Calculated properties

Task: estimate the harmonic transition-state theory on optB88-vdW//rev-vdW-DF2 result for the reaction Ta(N(CH3)2)5(NH2)* → Ta(N(CH3)2)4(NH2)* + N(CH3)2* on N-terminated ε-TaN(10-11) (remark: the same calculation in rev-vdW-DF2 missed its lab check on barriers).
Answer: log10(k1/s⁻¹), forward step, T = 200 °C 10.4, log10(k1/s⁻¹), forward step, T = 300 °C 10.8, log10(k1/s⁻¹), forward step, T = 400 °C 11.1 and log10 of the reverse rate constant in s⁻¹ at 300 °C, per site at unit coverages -14.0

Task: estimate the binary-encounter-Bethe (BEB) theory on Hartree-Fock orbitals with an ωB97M-V threshold result for gaseous MoCpF (name: (cyclopentadienyl)fluoromolybdenum) (remark: not checked against measurements; Hartree-Fock's electronic state may differ from DFT's).
Answer: ⟨σ_ion v⟩ for Maxwellian electrons at kT_e = 2 eV 8.8e-16 m³/s, ⟨σ_ion v⟩ for Maxwellian electrons at kT_e = 3 eV 5e-15 m³/s, ⟨σ_ion v⟩ for Maxwellian electrons at kT_e = 5 eV 2.6e-14 m³/s and ⟨σ_ion v⟩ for Maxwellian electrons at kT_e = 10 eV 1.2e-13 m³/s

Q: What does LAK on r²SCAN geometries give for an O atom (bonded to 1 Ga and 2 Zn; 2.67 Å from the defect) at an O vacancy (charge 0; the missing O was bonded to 1 In, 1 Ga and 1 Zn; nearest metals Zn at 1.4 Å, Ga at 1.7 Å, In at 1.9 Å, Zn at 2.8 Å and Zn at 3.4 Å) in amorphous InGaZnO4 with a low mass density of 5.53 g cm⁻³ (remark: such values missed their lab check; a learned potential made the glass)?
A: The ¹⁷O quadrupolar coupling constant C_Q is 5.10 MHz.

Task: estimate the DFT (r2SCAN) result for Ca1 F2 in Fm-3m, #225 (CaF2-type, under uniaxial tensile stress along [111]) (remark: past the first instability in r2SCAN).
Answer: smallest Christoffel matrix eigenvalue ρv² over all directions at 12.5% tensile strain 10.4 GPa